Computed values

compound & system & method & remark & E − E_polar [meV per 5-atom cell] \\
\hline
α-In2Se3-type In2SSe2 monolayer ordered Se-In-S-In-Se upward & in a form with sixfold metals and the middle anion centred (AbCaB), on the polar form's lattice & HSE06 on r2SCAN+rVV10 geometries & not checked against measurements & 289.21 \\
α-In2Se3-type single layer of AlGaS2Se whose five atomic planes run S, Al, Se, Ga, S from the bottom up & the polar form is the one with its fourfold metal below, in a form that is polar, but stacked as AbBaC, on the polar form's lattice & DFT (PBEsol) & not checked against measurements & -14.85 \\